Compound & Symmetry & Case & Functional & Remark & Result \\
\hline
TiTaC & R3m & - & DFT (PBEsol) & - & volume 13.2 Å3/atom \\
WIrCu & P4/nmm & - & DFT (r2SCAN) & - & phonon-limited in-plane resistivity ρ$_{ab}$ at 300 K 12.88 uOhm cm; c-axis electron-phonon resistivity at 300 K 31.80 uOhm cm; electron-phonon coupling constant λ 0.461; 300 K electron mean free path 5.410 nm \\
Hf$_4$VS$_6$Se$_4$ & P3m1 & lattice fixed to that of Hf$_4$ZrS$_6$Se$_4$ & r²SCAN+D3(BJ) & - & N(E) within ~0.4 eV of E$_F$ 0.184 states/eV per atom; spin polarisation of the electronic states near the Fermi level 71.79 %; largest local spin magnetic moment μ$_{spin}$ 1.458 Bohr magnetons \\
Hf$_2$ZrRh & P4/mmm & -1.6% uniaxial deformation along [110] & DFT (r2SCAN) & - & lattice parameter a 3.264 Å; length of lattice vector c 7.389 Å; ρ$_{calc}$ 11.63 g/cm^3; mean nearest-neighbor separation 2.866 Å; distance from zirconium to the closest atom in its first coordination shell 3.093 Å; longest Zr–X distance (X = first-shell neighbor) 3.694 Å \\
Na2AgCl3 & Immm & - & PBEsol+D3(BJ) & without LO-TO splitting & highest phonon wavenumber at q = 0 (without LO–TO splitting) 227 cm⁻¹ \\
W$_2$SnS$_3$Se$_3$ & Cm & - & DFT-LDA & doubtful: it includes the strain energy of another functional's geometry & enthalpy of formation -0.46 eV atom⁻¹ \\
PdP$_2$O$_6$ & Pmna & - & hybrid DFT (HSE06) & - & calculated band gap 4.03 eV \\
Ba$_2$AuIn$_3$ & Cm & (001) in-plane biaxial strain of +3% & r²SCAN+SOC & - & volume 32.0 Å3/atom \\
BeZnSeTe & P3m1 & - & mTASK & - & directionally averaged hole effective mass (harmonic mean) 0.383 m₀ \\
C$_2$ZnN$_2$S$_2$ & P2$_1$/c & - & r²SCAN+D3(BJ) & without LO-TO splitting & highest phonon wavenumber at q = 0 (without LO–TO splitting) 2167 cm⁻¹ \\
TiRuCoGa & F-43m & - & DFT (r2SCAN) & - & minimum optical phonon frequency ω$_{min}$ at the Γ point (imaginary modes negative) 227.7 cm⁻¹ \\
LaInAl$_2$N$_4$ & I$\bar{4}$ & - & MS1 & - & enthalpy of formation -0.95 eV atom⁻¹ \\